Calculated properties

formula, symmetry, system, functional, remark, result
wurtzite ZnO, P63mc, "Cu on Zn's site next to In on Zn's site, in its lowest form at each charge", DD-r2SCAN, not checked against measurements, "minimum eigenvalue of the elastic dipole tensor P(q = +1), electron chemical potential at the VBM (positive for a defect that expands the host) 5.4 eV; median eigenvalue of Pij for q = +1 and EF = Ev (positive = lattice expansion) 8.0 eV; P1 in the +1 charge state for EF = Ev (elastic dipole principal values ordered P1 ≥ P2 ≥ P3, positive for dilatation of the crystal) 10.5 eV"
P-decorated Σ13 [001](320) symmetrical tilt boundary in fcc copper, -, "Cu-site substitution, solute areal density 4.34 nm⁻²", LAK + Landauer transport, the same calculation in r2SCAN missed its lab check on pure metals' clean boundaries; the solute changed the boundary's structure; may not be converged, increase in resistance-area product over the clean boundary 0.441 fΩ m²; resistance–area product (RA) 0.561 fΩ m²; 1 − T̄ (T̄ = mean electron transmission probability) 39.5 %; G/A (Landauer) 0.7035 ×10¹⁵ S/m²
In_3 adsorbed on the (2×1) O/Mo(110) surface with 0.50 ML O in triply coordinated sites, -, most stable horizontal arrangement, r2SCAN+rVV10, -, shortest In-In distance in the cluster 3.04 angstrom; nearest-neighbour distance to surface O 2.47 angstrom; cluster net charge from Bader analysis 1.03 e; Hirshfeld net spin population N↑ − N↓ of the cluster 0.0 μ_B; cluster/support interaction energy with the isolated cluster kept at its adsorbed geometry (positive for attraction) 5.74 eV
"single B atom on free-standing h-BN (monolayer), four-atom vacancy of one N and its three neighbours, 6 rim atoms → O", -, at its landing site, RPBE-D3(0) on r2SCAN+rVV10 geometries, bonds of the sheet break open, magnetic moment from the integrated net spin density 1 μ_B
amorphous 1:2:1 indium-gallium-zinc oxide, -, "O atom (neighbours Ga at 1.79 Å (which has 4 O), Zn at 1.94 Å (4 O), Ga at 2.00 Å (4 O); 2.64 Å from the defect) at interstitial H (charge -1; as H on metal; nearest metals Ga at 1.6 Å, Ga at 2.7 Å, Zn at 2.7 Å, Zn at 3.0 Å and Zn at 3.3 Å)", LAK ΔSCF on r2SCAN geometries, "not checked against measurements; a learned potential made the glass; usually not the lowest form at this charge; without the cell's charged background, about 0.2 eV higher per unit of positive charge", ΔBE(O 1s) relative to the O mean in the defect-free film -0.06 eV
cleavage of the CF3CF2CH2O–H bond in gas-phase C2F5CH2OH, -, "parent molecule: 2,2,3,3,3-pentafluoro-1-propanol", CCSD(T)//ωB97X-D3(BJ), not checked against measurements, bond dissociation energy at 0 K 4.56 eV
HfO2/SiO2 (IL)/Si(110), -, Hf atom (bonded to 7 O at 2.04 to 2.67 Å; 3.4 Å from the defect's centre; 2.3 Å into the amorphous HfO2 from the SiO2/HfO2 interface nearest the channel's upper face) at an O vacancy (charge +2; 3.5 Å into the amorphous HfO2 from the SiO2/HfO2 interface nearest the channel's upper face) in a stack, HSE06 ΔSCF, "atoms' shifts narrowly missed their lab check; one small model of the interface; includes a wider rearrangement of the stack; atoms move off their sites; the defect has rebonded away from its first site; without the defect, a final state kept from drawing electrons into an empty level; a final state kept from drawing electrons into an empty level; the frozen core made Hf's shifts 21% too large in test molecules", ΔEB(Hf 4f) relative to the same atom in the defect-free system 0.80 eV
gaseous RuO2Br, -, name: bromodioxoruthenium, G0W0@ωB97X-D3(BJ)//ωB97X-D3(BJ), not checked against measurements, "ionisation energy of occupied level 13, counted from the highest, degenerate levels grouped 24.6 eV; ionisation energy of occupied level 14, counted from the highest, degenerate levels grouped 29.3 eV; ionisation energy of occupied level 15, counted from the highest, degenerate levels grouped 30.2 eV"
amorphous 1:3:2 indium-gallium-zinc oxide, -, "Ga atom (bonded to 4 O; 3.67 Å from the defect) at an O vacancy holding one H (charge +1; as H on metal; the missing O was bonded to 2 Ga and 1 Zn; nearest metals Ga at 1.8 Å, Ga at 1.9 Å, Zn at 2.2 Å, Ga at 2.9 Å and Zn at 3.4 Å)", LAK on r2SCAN geometries, such values missed their lab check; a learned potential made the glass, ⁷¹Ga quadrupolar coupling constant C_Q 10.7 MHz
low-density amorphous structure of InGaZnO4 at 5.53 grams per cubic centimetre, -, "O atom (neighbours Ga at 1.80 Å (which has 4 O), Zn at 1.88 Å (4 O), Zn at 1.95 Å (5 O)), sample 5, generated by quenching, no defect introduced, smeared by 1 eV, energy axis anchored to the peak position measured for ZnO", r2SCAN with half a core hole, such values missed their lab check; a learned potential made the glass, O K-edge absorption threshold (taken at a cross-section of 0.25 Mb) 532.53 eV; spectral centroid Ec of the oxygen K-edge absorption in the range 528 to 548 eV 538.98 eV; oxygen K-edge absorption peak energy (1st of 3 peaks) 534.7 eV; O K-edge XAS peak position (peak 2 of 3) 536.2 eV; hν at O K-edge XAS peak 3 of 3 538.5 eV
a-InGaO (In:Ga = 1:2), -, "O atom (neighbours Ga at 1.85 Å (which has 4 O), Ga at 1.86 Å (4 O), In at 2.11 Å (5 O)), non-defective cell, melt-quench realization 8", r2SCAN ΔSCF, not checked against measurements; a learned potential made the glass, ΔBE(O 1s) relative to the O mean in the defect-free film 0.39 eV
trinickel aluminide, "Pm-3m, cubic", "site-exchange disorder, long-range order parameter S = 0.90 (S = 1 fully ordered, S = 0 fully random), ferromagnetic starting moments", r2SCAN on PBEsol geometries, "any ferromagnetism of this host is weak, and may not be real; this functional tends to overestimate metals' moments", N(EF) 0.64 states/(eV atom); excess energy per atom over the defect-free crystal 0.023 eV atom⁻¹
(100)-oriented TiN with a clean surface, -, "etch step *NH2 + *NH → *N + NH3(g) (NH3 forming from NH2 and a neighbouring NH; once the site has reacted with 3 HCl), 1.16 nm² slab cell", r2SCAN+rVV10, the initial surface may have a lower form; the reference surface relaxed to a lower form; the saddle covers only a later part of the step, zero-point-energy contribution to the activation barrier -0.12 eV
"Mn-substituted InGaZnO4 (R3m, 11.1% of the Zn sublattice, 1.4×10²¹ cm⁻³)", -, "Ga and Zn on distinct layers, neutral supercell dopants, host r2SCAN lattice constants, m site symmetry", DFT (r2SCAN), not checked against measurements, mag. moment/dopant 4.98 μ_B
germanium, "Fd-3m, cubic", "Ni_Ge at the perfect screw dislocation, Burgers vector 1/2⟨110⟩, line along ⟨110⟩, core structure: glide set, reconstructed with a double period, one defect per 16.1 Å of line", DFT (r2SCAN), not checked against measurements, "0/-1 charge-state transition energy in the bulk crystal, away from the dislocation, referenced to the bulk valence band edge 0.09 eV"
oxidative addition Rh(CH2CHCH2)(CO)(g) + GeH4(g) → RhH(CH2CHCH2)(GeH3)(CO)(g), -, -, ωB97X-D3(BJ), the bond is only partly broken in the product, "ΔrS(298 K, 1 bar) -145.3 J/(mol K); ΔZPE of reaction 6.7 kJ mol⁻¹"
monoclinic ZrO2, P21/c, "Mg on Zr's site next to Ta on Zr's site, charge 0, spin 1/2, about C1 symmetry, nucleus: Zr with 7 O at 2.06 to 2.26 Å, 2.26 Å from the atom with the most spin", r2SCAN on HSE06 geometries, this charge is never the stable one, CQ(⁹¹Zr) -29.2 MHz; Voronoi atomic spin population ρ -0.014 electrons
rutile GeO2, P42/mnm, "Al on Ge's site next to Si on Ge's site, charge -1, C2v symmetry, atom: the defect's Si, with 6 O as neighbours", PBEsol at r2SCAN's lattice, -, "ωE (stiffest axis, all other atoms clamped) 566 cm-1"
clean Ru(0001), -, "band of the scissor of NH2 bonded to two Ru (2 modes per cell) at the reacting site after the step N2H4 → NH2* + NH2* (N2H4 dissociates at its N-N bond), 1.0 nm² per periodic cell", rev-vdW-DF2, such values missed their lab check in r2SCAN+rVV10; the product may have lower forms, mean harmonic wavenumber weighted by IR intensity 1496 cm-1
zinc-blende gallium monophosphide, -, "phosphorus vacancies, in the q = +1 charge state", PBEsol (partly with r2SCAN force constants) + T-matrix, "not checked against measurements; the defect's scattering is probably a little low; a charged defect's resonance can depend on the cell's size; a lower structure may have been missed; this charge state may not be the stable one; rough, as an atom is too loosely held to be harmonic", "lowest resonance frequency in phonon scattering from the phase shifts, including broad resonances 0.84 THz"
amorphous 2:1:3 indium-gallium-zinc oxide, -, "Zn atom (bonded to 5 O; 2.58 Å from the defect) at interstitial H (charge -1; as a hydroxyl; nearest metals In at 2.3 Å, In at 2.5 Å, Zn at 2.5 Å, Zn at 2.6 Å and Zn at 2.7 Å)", DFT (r2SCAN), "not checked against measurements; a learned potential made the glass; metals trap two of the electrons, and in HSE06 such forms are almost never as stable as charge +1; without the cell's charged background, about 0.2 eV higher per unit of positive charge; with the core hole its sign may differ", Zn 1s BE shift (initial state only) vs. mean Zn BE of the defect-free film 0.36 eV; initial-state chemical shift of the Zn 1s XPS binding energy from the same atom's defect-free value 0.16 eV
clean Al(111), -, "ordered monolayer of the thiol C11H24S (R-SH → RS* + ½ H2, R = undecyl), Γ = 3.63 molecules nm⁻², 1/cell", optB88-vdW on rev-vdW-DF2 geometries, not checked against measurements; noisy by about 0.05 eV, work function of the bare surface 4.23 eV
a-GaZnO (Ga:Zn = 1:2), -, "O atom (bonded to 2 Ga and 1 Zn; 3.73 Å from the defect) at an O vacancy holding two H (charge 0; as two H on metals; the missing O was bonded to 4 Zn; nearest metals Zn at 1.6 Å, Zn at 1.8 Å, Zn at 2.3 Å, Zn at 2.6 Å and Zn at 3.4 Å)", DFT (r2SCAN), not checked against measurements; a learned potential made the glass; with the core hole its sign may differ, O 1s BE shift (initial state only) vs. mean O BE of the defect-free film 0.07 eV; initial-state chemical shift of the O 1s XPS binding energy from the same atom's defect-free value 0.22 eV
rearranged form of bare β-Si3N4(0001), -, "one impact of a neutral 5 eV H atom, incident along the normal, on a line that passes 1.78 Å from N 0.8 Å below the top and 0.46 Å from Si 1.9 Å below the top, slab at 0 K, depths below the host's highest atom, negative above it", r2SCAN molecular dynamics, "one trajectory, not a mean", projectile depth at 0.3 fs -1.46 angstrom; projectile depth at 2.3 fs -0.83 angstrom; projectile depth at 4.3 fs -0.20 angstrom; projectile depth at 6.4 fs 0.43 angstrom; projectile depth at 8.7 fs 0.90 angstrom; projectile depth at 10 fs 0.88 angstrom
bixbyite In2O3, Ia-3, "Sn on In's site next to Zn on In's site, charge +1, spin 1/2, on the In site with 6 O at a mean 2.19 Å and the In site with 6 O at a mean 2.19 Å, about C1 symmetry, nucleus: Sn with 6 O at 2.06 to 2.14 Å, part of the defect, 5.67 Å from the atom with the most spin", PBEsol on HSE06 geometries, "a lower, rearranged state exists", Voronoi atomic spin population ρ 0.000 electrons
cubic yttrium sesquioxide, -, "complex formed by a substitutional Ca impurity at the Y site and a substitutional Ge impurity at the Y site, charge +1, spin 1/2, on the Y site with 6 O at a mean 2.28 Å and the Y site with 6 O at a mean 2.28 Å, about C1 symmetry, nucleus: Ge with 4 O at 1.79 to 1.82 Å, part of the defect, 2.93 Å from the atom with the most spin", r2SCAN on HSE06 geometries, the isotropic part lacks core polarization, ⁷³Ge Fermi contact hyperfine interaction 1.31 MHz; b(⁷³Ge) (hyperfine tensor with A∥ = a + 2b) 0.05 MHz
zero-bias MIM junction of FE Hf0.5Zr0.5O2(111) (Pca2_1) with Ru(0001) on both sides, -, "6 cation planes thick, ordered alloy, hcp Ru strained to fit the film, abrupt single-domain model, polarization counted from cubic fluorite, with Zn in place of all the outermost cations and 1 O removed for each outermost cation at its top interface, polarized toward the top interface", r2SCAN+rVV10, not checked against measurements, "polarization along the film normal for the mid-film structure at zero electric field, with respect to cubic fluorite 40.8 μC/cm2; electric displacement field at the center of the film 43.2 μC/cm2; perpendicular strain ε⊥ at the centre of the film, measured from bulk with the same in-plane lattice 0.0 %; mean bulk cation–anion polar displacement along the out-of-plane direction 0.17 angstrom"
tetragonal rutile tin(IV) oxide, -, "O monovacancy, N↑ − N↓ equivalent to 1 μB at q = +1 and 0 μB at q = 0", HISS + one-dimensional multiphonon theory with HSE06 coupling, "near or past the s-wave limit, so it only shows fast capture; such values missed their lab check badly, and real capture can be far faster", "electron capture cross-section σn at room temperature via direct multiphonon emission, defect charge q = +1 before capture 3.3e-12 cm²"
amorphous 3:1:1 indium-gallium-zinc oxide, -, "O atom (bonded to 2 In and 2 Ga; 2.91 Å from the defect) at interstitial H (charge +1; as a hydroxyl; nearest metals Ga at 2.4 Å, Zn at 2.4 Å, Zn at 2.7 Å, In at 3.0 Å and In at 3.2 Å)", DFT (r2SCAN), such values missed their lab check; a learned potential made the glass, ¹⁷O quadrupolar coupling constant C_Q 2.72 MHz; electric field gradient asymmetry parameter 0.47
interstitial oxygen near the interface between amorphous HfO2 and the underlying amorphous Al2O3, -, "1.7 Å into amorphous Al2O3 from interface 1, bonded to 2 Al + 1 Hf at charge +2 and to 3 Al at charge -2, EF at the VBM of amorphous HfO2, relative to O2 molecules", HISS, one site in one model; includes a wider rearrangement of the stack; its depth differs with its charge; not checked against measurements, defect formation energy in charge state -2 6.06 eV
monoclinic gallium sesquioxide, -, "complex formed by a substitutional C impurity at the O site and a substitutional Ti impurity at the Ga site, charge 0, spin 1/2, on the Ga site with 6 O at a mean 2.00 Å and the O site with 3 Ga at a mean 1.87 Å, about Cs symmetry, nucleus: Ti with 1 C at 1.91 Å and 5 O at 1.92 to 2.15 Å, part of the defect, 1.91 Å from the atom with the most spin", PBEsol on HSE06 geometries, "transition-metal guests' couplings missed their lab check; this charge is never the stable one; much of the isotropic part may be the PAW potential's error; the orbital term is left out, and may be large", isotropic hyperfine parameter a for ⁴⁷Ti 4.49 MHz
bare silicon (001) surface with a 2×1 reconstruction, -, "band of the antisymmetric Ge-H stretch of GeH2 bonded to two Ge (mixed with the antisymmetric Ge-H stretch of GeH2 bonded to Ge; one mode per cell) at the reacting site after the step Ge2H6(g) → Ge2H5* + H* (at the two atoms of one dimer (bare Si and bare Ge)), 2.4 nm² per periodic cell", r2SCAN+rVV10, the product may have lower forms, mean bond distance of the stretching bonds 1.529 angstrom; Cartesian IFC between the bonded atoms in the bond direction 15.9 eV/Å²; contribution of the assigned motion to the band 57 %